Calculated properties

MnAuZn6 (P4/mmm, no. 123), Ag dopant on a Zn site (AgZn) (next to 4 Mn and 8 Zn), 4.17% Ag; PBEsol+DMFT; largest lasting magnetic moment of any d shell in the paramagnetic regime 2.759 μB; maximum equal-time d-shell moment 3.014 μB
melilite Sr2CoGe2O7, neutral vacant O site (VO) (next to 2 Ge), 48-atom cell; PBEsol+DMFT; largest lasting magnetic moment of any d shell in the paramagnetic regime 2.872 μB; maximum equal-time d-shell moment 2.895 μB
1T-TiSe2 (P-3m1, no. 164), Mo dopant on a Ti site (MoTi), 1 in 9; PBEsol+DMFT; largest lasting magnetic moment of any d shell in the paramagnetic regime 1.089 μB; maximum equal-time d-shell moment 2.064 μB
MnZn3Te4 (P-42m, no. 111); PBEsol+DMFT; largest lasting magnetic moment of any d shell in the paramagnetic regime 4.769 μB; maximum equal-time d-shell moment 4.794 μB